Computed values

compound & symmetry & theory & remark & volume [Å³ per atom] \\
\hline
Ca2V3O8 & C2/m & PBEsol & doubtful & 12 \\
Hf-Hg-Bi-Pb compound Hf$_{6}$HgBiPb & P$\bar{6}$, #174 & PBEsol & - & 22 \\
Fe-Cr-Mo-Mn compound Fe$_{6}$Cr$_{2}$MoMn$_{3}$ & Immm, #71 & PET-OMat-S (machine-learned potential) & - & 12 \\
cadmium metastannate & R3c, #161 & HSE06 & - & 12 \\